First-principles data

PBE predicts that Cu₃AgSO (space group #160) has an average electron effective mass of 0.67 m_0. LDA gives YAgF₄ (space group #166) an average electron effective mass of 0.59 m_0. PBE+D3(BJ) predicts that a sheet of PtS2 (space group P-3m1) (1 layer) has an average electron effective mass of 0.39 m_0. PBE+D3 gives a free-standing 2D crystal of bismuth telluride (space group #166) (2 layers) an average electron effective mass of 0.08 m_0. PBE+D3(BJ) gives gallium fluoride (space group #221) an average electron effective mass of 0.42 m_0. r²SCAN+D3(BJ) predicts that ordered PtSe₀.₂₅S₁.₇₅ (space group #156) has an average electron effective mass of 0.29 m_0. PBEsol gives ScInGa₂O₆ (space group #146) an average electron effective mass of 0.29 m_0. PBE+D3(BJ) gives ordered Cd₀.₂₅Zn₀.₇₅Se₀.₅Te₀.₅ (space group #35) an average electron effective mass of 0.07 m_0. r²SCAN+D3(BJ) gives a free-standing 2D crystal of ordered InSe₀.₇₅S₀.₂₅ (space group #8) (1 layer) an average electron effective mass of 0.22 m_0. PBEsol gives VNbO₅ (space group #10) an average electron effective mass of 1.23 m_0. PBE predicts that ordered Ge₀.₅Sn₀.₂₅Si₀.₂₅O₂ (space group #1) has an average electron effective mass of 0.55 m_0. vdW-DF-cx predicts that ordered Na₀.₇₅Li₀.₂₅H (space group #221) has an average electron effective mass of 0.63 m_0. PBEsol gives ScHgGaO₄ (space group #160) an average electron effective mass of 0.30 m_0. mBJ predicts that ordered BaZr₀.₅Hf₀.₅O₃ (space group #123) (remark: doubtful) has an average electron effective mass of 0.64 m_0. PBE predicts that SnPtS4 (space group P2/m) has an average electron effective mass of 0.48 m_0. rev-vdW-DF2 predicts that ordered W₀.₅Mo₀.₅O₃ (space group #31) has an average electron effective mass of 0.76 m_0. PBE+D3 predicts that AlIn₂P₂As (space group #8) has an average electron effective mass of 0.07 m_0. PBEsol gives Al4As3P (space group P-43m) an average electron effective mass of 0.30 m_0. PBE+D3(BJ) gives a free-standing 2D crystal of tungsten disulfide (space group #194) (4 layers) an average electron effective mass of 0.55 m_0. r²SCAN+D3(BJ) gives a free-standing 2D crystal of β-gallium selenide (space group #194) (2 layers) (remark: doubtful) an average electron effective mass of 0.16 m_0. PBEsol gives Cu₃TaTeSe₃ (space group #160) an average electron effective mass of 1.03 m_0. PBE gives ordered Na₀.₅Li₀.₅CoO₂ (space group #12) (remark: doubtful) an average electron effective mass of 1.35 m_0. PBE+D3(BJ) predicts that ordered In₀.₈Al₀.₂As₀.₄P₀.₄Sb₀.₂ (space group #5) has an average electron effective mass of 0.03 m_0. r²SCAN+D3(BJ) gives a free-standing 2D crystal of indium monotelluride (space group #194) (2 layers) an average electron effective mass of 0.32 m_0.